## H-covered Si(001)-2×1, with one C atom just under the site, reaction BH3(g) + H* → BH2* + H2(g) (exchange with a surface group; the two bonds swap partners) at a surface Si atom, 2.36 nm² slab cell
r2SCAN+rVV10 results
remark: the saddle covers only a later part of the step; the saddle may be that of another motion
ZPE correction to the activation barrier, measured from the start of the path: -0.14 eV
ZPE correction to the transition state energy, referenced to the separated reactants: -0.04 eV

## Σ9 (114)[1-10] symmetric tilt grain boundary in bcc W, T = 0 K, tension ⊥ GB, fixed transverse cell, 34-site bicrystal, min. width 4.5 Å, GB–GB distance 13 Å, E_cut = 520 eV
RPBE results
remark: not checked against measurements; usually a few % past an instability
theoretical strength σth (maximum normal stress in tension): 31.1 GPa

## one Rh interstitial in organosilicate glass (SiCOH) with one CH3 per Si, charge state +1, EF at midgap, averaged over the lowest-energy site of each cell
HSE06 on r2SCAN geometries results
remark: not checked against measurements; the glass is a bond-switching model
solution energy relative to an isolated Rh atom: -1.05 eV

## adlayer of dmap on Cu(111), 0.9 nm² cell, dmap: 1-dimethylamino-2-propoxide
rev-vdW-DF2 results
remark: not checked against measurements; the surface itself rearranges; at best metastable in rev-vdW-DF2; a forced packing, past saturation
integral formation energy per adsorbate at 5.5 nm⁻² coverage, vs. CH₄(g), H₂O(g), NH₃(g) and H₂(g): 5.37 eV

## N vacancy near the Si₃N₄/Al₀.₂₅Ga₀.₇₅N interface, polar faces of Al₀.₂₅Ga₀.₇₅N, Si₃N₄/Al₀.₂₅Ga₀.₇₅N interface #2 (N-polar, (000-1)), 5.3 Å on the amorphous Si₃N₄ side, bonded to 3 Si
HSE06 results
remark: one site in one model
spin-only total magnetic moment of the supercell, charge state -1: 0.00 μB
shortest Si···Si separation across the vacancy, charge state -1: 2.28 Å

## fcc Cu(111) / 7 atomic planes of N-terminated WC-type TaN(0001) / fcc Cu(111) junction, written from the bottom layer up, lattice-matched with 4:3:4 surface cells, strains up to 0.4%, close-packed rows misoriented by 30° at the lower interface and 30° at the upper, upper lead a twin of the lower
PBEsol + Landauer transport results
remark: the same calculation in r2SCAN missed its lab check on sharp joins of pure metals; an idealized interface
RA product: 4.98 fΩ m²
mean probability of electron backscattering at the interface: 84.8 %
Landauer conductance divided by cross-sectional area: 0.1703 ×10¹⁵ S/m²

## Ir (iridium) [Fm-3m], nitrogen interstitial, p(N₂) = 1 bar, compound formation neglected
r²SCAN results
remark: this method missed its lab check on heats of solution
base-10 logarithm of the solid solubility of nitrogen at 100 °C in atoms per matrix atom: -44.7
base-10 logarithm of the solid solubility of nitrogen at 400 °C in atoms per matrix atom: -26.8
base-10 logarithm of the solid solubility of nitrogen at 800 °C in atoms per matrix atom: -18.4

## Al3Sc [Pm-3m], free-standing 1.3 nm thick (110) film, 9 atomic layers, both faces Al-terminated
r²SCAN results
density of states at the Fermi level: 0.403 states/(eV atom)

## an extra Mo atom in hydrogenated amorphous silicon nitride (SiN:H) with 20% H, charge +3, Fermi level at mid-gap, mean over cells' lowest sites
r²SCAN results
remark: not checked against measurements; the glass is a bond-switching model; the guest binds to a flaw of the glass in some cells
solution energy relative to bulk Mo: 5.84 eV
solution energy relative to an isolated Mo atom: 0.23 eV

## gaseous Hf(NH3)⁺, doublet, cation of: amminehafnium
ωB97X-D3(BJ) results
distance between the hafnium and nitrogen atoms: 2.261 Å

## pristine RuAl (110) facet, surface Ru atom (bonded to 6 Al and 4 Ru, and to O of the adsorbate; 0.1 Å above the adsorbate-free surface's top heavy atom; one of 2 alike) beside reacted N2O (split into N2 (on Ru) and O (on Al and Ru)), adsorption density 1.00 nm⁻²
PBEsol ΔSCF on r2SCAN+rVV10 geometries results
remark: its lab check passed, but had no case like this; its calibration, in a metal, may not carry over; other products may be lower
Ru 3d5/2 core-level binding energy relative to EF (calibrated against one experimental peak): 279.05 eV

## aqueous-phase scission of the silicon–oxygen bond in SiF₃-OSi(OH)₃ (a molecular model for SiO₂) by H₂SO₄, 3 extra explicit H2O, [preassociated etchant] = 1 M, associative mechanism
PBE0-D3(BJ)/SMD//B3LYP-D4 results
remark: this method missed its lab check; no saddle was found, so a constrained structure stands in for it
ΔG_TS1 relative to the sum of the isolated reactants (Si–O bond making, T = 25 °C): 36.3 kJ/mol

## α-cristobalite SiO2(101) with 4.9 single silanols per nm², etch step (*CH2)2(*O)SiF + H(g) → (*CH2)(*O)SiF• + *CH3 (H• breaking the Si-C back bond, from the C side; CH2 in place of two of the site's O neighbours), 1.63 nm² cell
HSE06-D3(BJ)//r2SCAN+rVV10 results
remark: this method missed its lab check on barriers; semilocal DFT tends to lower or remove radicals' barriers; the product probably lies well above its usual form
activation energy of the reverse reaction: 1.39 eV

## low-density a-InGaZnO₄ (ρ = 5.24 g/cm³), O atom (bonded to 2 In and 1 Zn; 2.89 Å from the defect) at interstitial H (charge -1; as H on metal; nearest metals Zn at 1.6 Å, Zn at 1.7 Å, Ga at 3.0 Å, In at 3.1 Å and Zn at 3.1 Å)
r²SCAN results
remark: not checked against measurements; a learned potential made the glass; usually not the lowest form at this charge; includes a lasting rearrangement of the glass; without the cell's charged background, about 0.2 eV higher per unit of positive charge; with the core hole its sign may differ
initial-state ΔBE(O 1s) vs. the O mean in the defect-free film: -0.68 eV
initial-state contribution to the O 1s binding energy shift, referenced to the same atom with no defect present: -0.42 eV

## surface reaction SiH(ads) → H(ads) + Si(ads) on Mo(110)
r2SCAN+rVV10//rev-vdW-DF2 results
remark: the same calculation in rev-vdW-DF2 missed its lab check
activation barrier relative to the adsorbed reactant: 0.41 eV

## gas-phase reaction e + MoFCl → MoF + Cl⁺ + 2e
CCSD(T)//ωB97X-D3(BJ) results
remark: not checked against measurements
thermodynamic threshold (T = 0 K): 16.95 eV

## La2Sn5 [Cmmm], r2SCAN structure, axes a < c < b
LAK results
average Fermi velocity: 6.76 ×10⁵ m/s

## α-Si3N4 [P31c], S on N's site, on the 6c site with 3 Si neighbours at a mean 1.73 Å
HSE06 results
nearest-neighbour S–Si distance, charge state +1: 2.11 Å
S dopant offset from the lattice site at q = +1: 0.50 Å
nearest-neighbour S–Si distance, charge state -1: 2.07 Å
S dopant offset from the lattice site at q = -1: 0.37 Å
nearest-neighbour S–Si distance, charge state -3: 2.23 Å
S dopant offset from the lattice site at q = -3: 1.94 Å

## Al_i in amorphous GeO₂, in the +2 charge state, mean over the most stable site of each cell
r²SCAN results
remark: this method missed its lab check; a learned potential made the glass
NN distance around Al: 1.73 Å

## H₂O₂ adsorbed on silicon (100)-(2×1) terminated with one Cl per dimer atom, coverage 0.85 per nm², reacted: split into OH2 (unbound) and O (on Si), 1 O-O and 1 O-H bonds opened and 1 O-H bond formed
HSE06-D3//r2SCAN+rVV10 results
remark: not checked against measurements; other products may be lower
reactive adsorption energy relative to the gas-phase molecule (negative = exothermic): -5.38 eV

## product adduct of Si(CH₃)₃(OCH₂) and Si(OH)(OSiH₃)₃ resulting from the gas-phase reaction between Si(CH₃)₃(OCH₃) and Si(O)(OSiH₃)₃, doublet; second reactant: a molecular model of a non-bridging oxygen, which is an Si-O radical; surface modeled: silica
r2SCAN-D4//ωB97X-D3(BJ) results
remark: not checked against measurements
ΔH(298 K) relative to separated reactants: -147.0 kJ/mol

## the gas-phase dissociative ionization e⁻ + HBr → Br + H⁺ + 2 e⁻
r2SCAN-D4//ωB97X-D3(BJ) results
remark: not checked against measurements
thermodynamic threshold (T = 0 K): 17.30 eV

## crystalline LaCl₃ [P63/m], etch reaction LaCl3(s) + 2 iPrOH(g) → LaCl(OiPr)2(g) + 2 HCl(g)
HSE06-D3(BJ)//r2SCAN+rVV10 results
remark: only r2SCAN+rVV10 has a lab check's verdict
overall reaction energy, normalized per atom removed: 4.69 eV

## gas-phase dissociative electron attachment e⁻ + TiCp → Ti⁻ + Cp
r2SCAN-D4//ωB97X-D3(BJ) results
remark: not checked against measurements; a ground state's spin is unsure
thermodynamic threshold (T = 0 K): 3.24 eV

## F on O's site in amorphous Ga-Zn oxide (Ga:Zn = 2:1), at an O site originally bonded to Ga at 1.84 Å, Ga at 1.86 Å, Ga at 1.89 Å, Fermi level at the conduction band minimum, against ½F2 and ½O2
HSE06 (relaxed in HSE06) results
remark: a learned potential made the glass; not checked against measurements; one site in one model
formation energy of the defect in the +1 charge state: 0.72 eV

## bilayer 1T-HfS₂ with antiparallel AbC–CbA stacking order, out-of-plane pressure of 1 GPa, stacking labeled bottom to top, anions in uppercase
HSE06-D3(BJ) on r2SCAN+rVV10 geometries results
remark: not checked against measurements; sensitive to the layer spacing, which this method didn't relax
ΔE (ΔH) relative to AbC AcB stacking: 127.51 meV per unit cell

## product complex of the gas-phase ligand exchange Rh(hfac)(CO)2 + Al(CH3)3 → Rh(CH3)(CO)2 + Al(hfac)(CH3)2, singlet; hfac: hexafluoroacetylacetonate
ωB97M-V//ωB97X-D3(BJ) results
remark: not checked against measurements
ΔH(298 K) relative to separated reactants: -158.4 kJ/mol

## aqueous-phase scission of the titanium–oxygen bond in Ti(OH)₃-OTi(OH)₃ (a molecular model for TiO₂) by HBr, via initial addition of the incoming ligand to the metal, 1 M etchant as a preformed complex, 3 added explicit waters
ωB97M-V/SMD//B3LYP-D4 results
remark: this method missed its lab check; the metal has fewer neighbors than in many solids, so may react far more easily than its film; the metal may hold too few waters; ωB97M-V's barriers on metals are below measured ones; forms with a further bridge, which can be much lower, were left out
gas-phase electronic contribution to the activation free energy at 25 °C: 59.1 kJ/mol
solvation contribution to the Gibbs free energy of activation (implicit solvent, 25 °C): 13.0 kJ/mol
zero-point energy contribution to the Gibbs free energy of activation at 25 °C: -15.4 kJ/mol
thermal enthalpy contribution to the Gibbs free energy of activation at 25 °C: 0.9 kJ/mol
entropic contribution (−TΔS‡) to the Gibbs free energy of activation at 25 °C: -2.7 kJ/mol

## otherwise H-covered Ge(110), gain peak (mostly the Ge-H stretch of GeH bonded to three Ge) in the infrared difference spectrum (after less before, reacting groups only, field normal to the surface, 20 cm-1 line width) of the step SiH3* → SiH* + H2(g) (at two bonded surface atoms (Ge-SiH3 and Ge-H)), 1.4 nm² cell
r2SCAN+rVV10 results
remark: the product may have lower forms
harmonic vibrational wavenumber ν̃: 2088 cm^-1

## indium monoantimonide-I, carbon substituting for indium
r2SCAN+rVV10 results
remark: this charge state isn't settled
Bader charge on C for defect charge state q = +1: -1.05 e

## amorphous indium-gallium oxide (1:5 In:Ga), O atom (neighbours Ga at 1.89 Å (which has 4 O), Ga at 2.02 Å (4 O), Ga at 2.10 Å (6 O), In at 2.26 Å (5 O); 2.62 Å from the defect) at an O vacancy (charge +1; the missing O was bonded to 1 In and 2 Ga; nearest metals Ga at 1.9 Å, In at 2.2 Å, Ga at 2.4 Å, Ga at 3.4 Å and Ga at 3.7 Å)
LAK on r2SCAN geometries results
remark: a learned potential made the glass; this form is never the stable one in HSE06
s contribution to the local spin moment in the PAW sphere: 0.012 electrons
np↑ − np↓ within the atomic PAW sphere: 0.079 electrons

## elementary step CH₃C(CH₂)OH* + O* → CH₃C(CH)OH* + OH* on Ru(0001)
rev-vdW-DF2 results
remark: not checked against measurements
ΔE_rxn (species adsorbed separately): 0.32 eV